First-principles data

## rhombohedral HfTa2Nb2Si5 (R3m, #160)
SevenNet-0 (machine-learned potential) results
remark: doubtful: it relaxed to a cell whose proportions differ from the given one's by over 8%
shear modulus (VRH average): 33.83 GPa
E_Hill: 94.17 GPa
c11: 197.7 GPa
c12: 94.77 GPa
c13: 140.9 GPa
c33: 156.3 GPa